Computed values

amorphous In-Ga oxide (In:Ga = 1:2), Ga atom (bonded to 5 O; 2.55 Å from the defect) at interstitial H (charge -1; as H on metal; nearest metals Ga at 1.5 Å, Ga at 2.5 Å, Ga at 3.0 Å, Ga at 3.1 Å and Ga at 3.3 Å) by r2SCAN (remark: such values missed their lab check; a learned potential made the glass; usually not the lowest form at this charge) → quadrupole coupling C_Q of ⁷¹Ga 20.3 MHz, field-gradient asymmetry η 0.27
a shorted capacitor of wurtzite Al0.67Sc0.33N (0001) between Ti-ended TiN(111) electrodes, 8 cation planes thick, ordered alloy with zigzag chains of the rarer cation, rock-salt TiN strained to fit the film, single domain, with Si in place of all the outermost cations at its top interface, polarized away from the top interface, planes counted from the interface that the polarization points away from by r2SCAN+rVV10 (remark: not checked against measurements; the electrode is strained by up to 5.6%; an interface reacted) → mean cation Bader charge in cation plane 7 2.22 e, mean cation Bader charge in cation plane 8 1.71 e
gas-phase ion-pair formation e⁻ + AsCl2(OiPr) → AsCl2⁻ + OiPr⁺ (rearranged) + e⁻ by PBE0-D3(BJ)//ωB97X-D3(BJ) (remark: not checked against measurements; a ground state's spin is unsure) → thermochemical threshold energy at 0 K 7.09 eV
Sn-doped polar orthorhombic HfO2 (Pca2₁) with Sn on 6.25% of cation sites, (001) layer, +2% biaxial strain, one quasi-random Hf30Sn2O64 structure, lowest polarization-inversion path found with no constraint on the path, 32 formula units by r2SCAN (remark: not checked against measurements; the path passes a structure below both polar states; its saddle is one of uniform reversal) → switching barrier 4.2 meV per formula unit
reaction SiH3CH3* → CH3* + SiH3* on Co/Si-terminated CoSi(100) precovered with 1.9 (Cp) per nm², 1.56 nm² surface supercell by RPBE//rev-vdW-DF2 (remark: the clean surface was searched harder than the layer; the clean surface's cell may differ in width; the clean surface's value is doubtful) → energy of the transition state less that on the clean surface, both relative to the gas 0.29 eV
reaction Al(CH3)3* → Al(CH3)2* + CH3* on Al-terminated θ-CuAl2(001) precovered with 3.8 (Cp) per nm², 1.83 nm² surface supercell by rev-vdW-DF2 (remark: this method missed its lab check on clean surfaces' barriers; the surface itself rearranges; an adsorbed state may be short-lived; the barrier may be far too high, as the path may not begin at the reactant's lowest pose; the layer rearranges into a higher form than its reference, and a lower one may exist; the search may have missed a lower arrangement of the layer) → reverse activation barrier from the separately adsorbed products 0.57 eV
the reaction Cu(acac)2(g) + 2/3 CH3CH(CH3)OH(g) → Cu(s) + 2 CH3C(CH3)O(g) + 2 CH2CO(g) + C2H2(g) + 2/3 H2O(g), acac: acetylacetonate by ωB97M(2) with measured sublimation enthalpies (remark: the same calculation in ωB97M-V missed its lab check) → reaction enthalpy at 298 K 4.18 eV
Mo diffusion along the Σ11 (113)[1-10] symmetric tilt grain boundary in fcc Rh by r2SCAN (remark: this method missed its lab check) → segregation energy from its most stable site in bulk Rh (negative if bound) -0.01 eV
Cl-adsorbed InP(110) (θ = 2.7 Cl/nm², initially adsorbate-free surface), removal of one surface atom as PCl3(g), surface unit cell of 1.47 nm² by r2SCAN+rVV10 (remark: not checked against measurements; a rebuilt layer, which a real surface needn't reach; an upper bound) → removal energy (at the easiest site found, with any ligands taken from the surface) 4.35 eV
zinc-blende CdTe, (v_Cd + Cl_Te) complex, charge -1, atom: Cd with 1 Cl at 2.74 Å and 3 Te at 2.82 Å, 2.7 Å from the defect by r2SCAN → Bader charge of Cd (ground state) 0.70 e, change in the Bader charge of Cd (from the perfect crystal) 0.10 e
amorphous oxide with a metal composition of In:Ga:Zn = 5:1:3, Zn atom (bonded to 4 O; 3.21 Å from the defect) at an O vacancy holding one H (charge -1; as H on metal; the missing O was bonded to 2 In, 1 Ga and 1 Zn; nearest metals Ga at 1.8 Å, In at 2.1 Å, In at 2.2 Å, Zn at 2.2 Å and In at 3.5 Å) by r2SCAN (remark: such values missed their lab check; a learned potential made the glass; it may ionize in a larger cell; metals trap two of the electrons, and in HSE06 such forms are almost never as stable as charge +1; the sign means little, as η is near 1) → quadrupole coupling C_Q of ⁶⁷Zn 19.6 MHz, field-gradient asymmetry η 0.98
unfunctionalized NiAl(110), ordered monolayer of the thiol C12H10S (R-SH → RS* + ½ H2, R = biphenyl-4-yl), areal density 3.46 nm⁻², 2-molecule supercell by rev-vdW-DF2 (remark: not checked against measurements) → reaction energy per molecule (from the uncoated surface and the gas, negative if favourable) -1.75 eV, reaction energy per area (from the uncoated surface and the gas, negative if favourable) -6.1 eV/nm², work function of the uncoated surface 4.91 eV
[Cu(HO2)(H2O2)(O2)(H2O)]⁰(aq), square planar, triplet, ligand bound by 2 O and 1 OH, protonated at O ×2 and coordinated O; ligand, in any protonation state: peroxide by ωB97M-V/SMD//B3LYP-D4 with no outer waters (remark: a ligand is largely a radical, so the oxidation state is only formal) → intrinsic atomic orbital charge on Cu 1.29 e, intrinsic atomic orbital charge on the H2O2 ligand 0.01 e, intrinsic atomic orbital charge on the O2 ligand -0.67 e, intrinsic atomic orbital charge on the HO2 ligand -0.69 e, intrinsic atomic orbital charge on the water ligand 0.06 e, intrinsic atomic orbital charge on the most positive H 0.441 e
decomposition of adsorbed SiH(CH3)3 to adsorbed SiH(CH3)2 and adsorbed CH3 on Ir(111) with 11.6 preadsorbed F atoms per nm², 1.03 nm² surface supercell by RPBE//rev-vdW-DF2 (remark: an adsorbed state may be short-lived; only an estimate, as no saddle converged) → activation barrier from the adsorbed reactant 1.34 eV
Pca2₁ HfO2 with 6.25% Y on cation sites, compensated by vacancies on 1.56% of O sites, biaxially strained (+3%) (111) film, single Hf30Y2O63 SQS, coherent polarization reversal through the tetragonal structure by HSE06 on r2SCAN+rVV10 geometries (remark: the tetragonal structure is no minimum here, so the path may pass by others) → calculated band gap (at the transition state) 5.15 eV
Ru [#194], Pt randomly substituted for Ru, 12.0 for every 100 atomic sites of the perfect crystal by PBEsol → density of states at the Fermi level 0.78 states/(eV atom)
Si/Ti-terminated TiSi(210) with one Ti atom 0.4 Å below the surface replaced by Pd, axes b < c < a by rev-vdW-DF2 (remark: this method missed its lab check on pure metals) → substitution energy (Pd taken from solid Pd, Ti returned to solid Ti) 0.24 eV, segregation energy (from the like site 5.1 Å deep, negative if this site is favored) -1.49 eV
an O vacancy near the interface of HfO2 on Ge(001), 2.3 Å into the amorphous HfO2 from interface 2, the lower (001) face of Ge against HfO2, at a site bonded to 3 Hf, Fermi level at the VBM of Ge, against O2 molecules by HSE06 (remark: one site in one model; a lower structure may be missing; not checked against measurements) → formation energy (charge +2) 1.42 eV
MoSi2 [#139], P_i diffusion, path involves Si kick-out, forming P_Si by r2SCAN+rVV10 on rescaled r2SCAN geometries (remark: not checked against measurements) → migration barrier for diffusion along [001] (without zero-point energy) 1.34 eV, migration barrier for diffusion along [001] (with zero-point energy from r2SCAN) 1.32 eV
amorphous oxide with a metal composition of In:Ga:Zn = 1:1:4, Zn atom (bonded to 5 O; 2.53 Å from the defect) at interstitial H (charge +1; as a hydroxyl; nearest metals Zn at 2.4 Å, In at 2.5 Å, Zn at 2.5 Å, In at 2.6 Å and Zn at 2.7 Å) by r2SCAN (remark: not checked against measurements; a learned potential made the glass; includes a lasting rearrangement of the glass; without the cell's charged background, about 0.2 eV higher per unit of positive charge; with the core hole its sign may differ) → initial-state Zn 1s binding-energy shift (relative to its element's mean in the defect-free film) -0.40 eV, initial-state Zn 1s binding-energy shift (relative to the same atom without the defect) 0.18 eV
the reaction ZnF* + H* → Zn* + HF* on Pt(111) by rev-vdW-DF2 (remark: this method puts whole depositions too far uphill) → reaction energy (each species adsorbed separately) 0.67 eV
Mo [#229], complex of an interstitial N atom and a substitutional S_Mo defect, 108-site cell, 3.66 Å separation, no common host neighbours, N with 4 Mo neighbours by PBEsol on rescaled r2SCAN geometries (remark: not checked against measurements; the interaction reaches far, so further shells and periodic images may matter) → binding energy (positive if they attract) 0.242 eV
NbN [#225], uniaxial tension along [111] superimposed on a constant hydrostatic pressure of 8 GPa, other stress components relaxed, stress and strain relative to the hydrostatic state by RPBE (remark: in r2SCAN the structure is unstable, or nearly so, even before it's strained) → true tensile stress (at 60% tensile strain) 96.0 GPa
alpha-Al2O3 [R-3c], interstitial Mo, charge +2, spin 1, about S6 symmetry, nucleus: Al with 6 O at 1.81 to 2.03 Å, 2.88 Å from the atom with the most spin, mean of 6 alike by HSE06 (remark: the isotropic part lacks core polarization) → isotropic ²⁷Al hyperfine coupling a 3.44 MHz, axial ²⁷Al hyperfine coupling b (A∥ = a + 2b) 0.72 MHz
amorphous In-Zn-O with In:Zn = 1:2, O atom (of a hydroxyl; neighbours Zn at 1.97 Å (which has 4 O), Zn at 2.02 Å (4 O), Zn at 2.14 Å (4 O); H at 0.969 Å; 0.97 Å from the defect) at interstitial H (charge -1; as a hydroxyl; nearest metals Zn at 2.5 Å, Zn at 2.6 Å, Zn at 2.7 Å, Zn at 2.8 Å and Zn at 2.9 Å) by r2SCAN (remark: such values missed their lab check; a learned potential made the glass; it may ionize in a larger cell; metals trap two of the electrons, and in HSE06 such forms are almost never as stable as charge +1; includes a lasting rearrangement of the glass) → quadrupole coupling C_Q of ¹⁷O -6.78 MHz, field-gradient asymmetry η 0.12
monoclinic HfO2, (Nb_Hf + Mg_Hf) complex, charge 0, spin 1/2, about C1 symmetry, nucleus: Mg with 6 O at 2.10 to 2.23 Å, part of the defect, 2.17 Å from the atom with the most spin by PBEsol on HSE06 geometries (remark: this charge is never the stable one) → quadrupole coupling eQVzz/h of ²⁵Mg -4.37 MHz, net spin on the atom (in its Voronoi cell) -0.003 electrons
hydrogen-covered germanium (110) surface, reaction H* + H* → H2(g) (recombinative desorption) at two top atoms that face each other across a trough (Ge-H and Sn-H), surface cell area 1.36 nm² by transition-state theory on r2SCAN+rVV10 (remark: this method missed its lab check on barriers) → log10 of the rate constant of crossing the barrier in s⁻¹ (300 °C) 2.3, log10 of the rate constant of crossing the barrier in s⁻¹ (400 °C) 4.1, log10 of the rate constant of crossing the barrier in s⁻¹ (500 °C) 5.5
W-O bond breaking by HF(aq) in WO3 modeled as a WO2(OH)-OWO2OH cluster, 3 extra explicit H2O, [etchant] = 1 M, incoming ligand coordinates to the metal first by r2SCAN-D4/SMD//B3LYP-D4 (remark: this method missed its lab check; the metal has fewer neighbors than in many solids, so may react far more easily than its film; the metal may hold too few waters; ωB97M-V's barriers on metals are below measured ones; forms with a further bridge, which can be much lower, were left out) → Gibbs energy barrier at 25 °C (largest rise from the reactants or any minimum reached first) 45.3 kJ/mol, log10 of the Eyring rate per bond in s⁻¹ (25 °C, 1 mol/L of etchant) 4.9
gaseous Co(CO)(NO)(CNMe), name: carbonyl(methyl isocyanide)(nitrosyl)cobalt by binary-encounter-Bethe (BEB) theory on Hartree-Fock orbitals with an ωB97M-V threshold (remark: not checked against measurements; its ionization threshold is unsure; spin-contaminated) → total electron-impact ionization cross section at 8 eV 0.201 Å², total electron-impact ionization cross section at 10 eV 0.552 Å², total electron-impact ionization cross section at 12 eV 1.02 Å², total electron-impact ionization cross section at 15 eV 1.80 Å², total electron-impact ionization cross section at 20 eV 3.85 Å², total electron-impact ionization cross section at 30 eV 7.93 Å²
amorphous oxide with a metal composition of In:Ga:Zn = 2:1:3, In atom (bonded to 6 O; to 5 O without the defect; 3.39 Å from the defect) at an O vacancy (charge +2; the missing O was bonded to 1 Ga and 2 Zn; nearest metals Zn at 2.0 Å, Ga at 2.4 Å, Zn at 2.7 Å, Zn at 2.8 Å and Ga at 3.3 Å) by HSE06 on r2SCAN geometries (remark: such values missed their lab check, which had only other elements; a learned potential made the glass; includes a lasting rearrangement of the glass) → quadrupole coupling C_Q of ¹¹⁵In -163 MHz
reaction NiCp2* → Ni(Cp)* + (Cp)* on Ni/Si-terminated NiSi(111) precovered with 7.8 Ni per nm², 1.54 nm² surface supercell by harmonic transition-state theory on RPBE//rev-vdW-DF2 (remark: an adsorbate's ring lies on the surface, and has nearly left its metal; may be too fast, as any rise to the separated fragments isn't counted) → log10 of the forward rate constant in s⁻¹ (200 °C) 13.0, log10 of the forward rate constant in s⁻¹ (300 °C) 13.1, log10 of the forward rate constant in s⁻¹ (400 °C) 13.1
wurtzite AlN [#186], point defect Ag_Al, charge 0, spin 1, about C1 symmetry, nucleus: N with 3 Al at 1.83 to 1.87 Å and 1 Ag at 2.12 Å, 3.49 Å from the atom with the most spin by HSE06 → principal ¹⁴N hyperfine value (smallest in size) 0.27 MHz, principal ¹⁴N hyperfine value (middle in size) -1.31 MHz, principal ¹⁴N hyperfine value (largest in size) 17.8 MHz, core-polarization part of the isotropic ¹⁴N hyperfine coupling -6.75 MHz